DFT results

Crystal  Symmetry  Case  Theory  Remark  Mean atomic volume [Å3/atom]
Z-phase TaCrN  -  -  PBEsol  -  10.9
WMoSn  I4/mmm, #139  at a pressure of 4.5 GPa  SevenNet-0 (machine-learned potential)  -  18.8
In3SbTe2  Immm, #71  at a pressure of 0.5 GPa  LDA  -  27.9
Gd3PdRh5In3  Imm2, #44  -  PET-OMat-S (machine-learned potential)  -  18.9
BaIrGe  P4/nmm  +3% biaxial strain in the (001) plane  HSE06  doubtful: it relaxed to a cell whose proportions differ from the given one's by over 8%  30.4
TaW3  Cmcm, #63  -  PBEsol  -  16.1
ScAuO2  R-3m, #166  +1% biaxial strain parallel to (0001)  SCAN+rVV10  -  13.9
ZrNi2Sb  P6_3/mmc, #194  -  SCAN  -  15.6
ordered Cd0.5Zn0.5Te  R3m, #160  -  r2SCAN  -  31.8
TiTaCo2Si2  Amm2, #38  -2.4% biaxial strain parallel to (010)  PET-OMat-S (machine-learned potential)  -  13.2
Cs2HfCl2I4  C2/m, #12  -  PBEsol  -  38.8
Ge4C  R3m, #160  +3% biaxial strain parallel to (0001)  PET-OMat-S (machine-learned potential)  -  19.9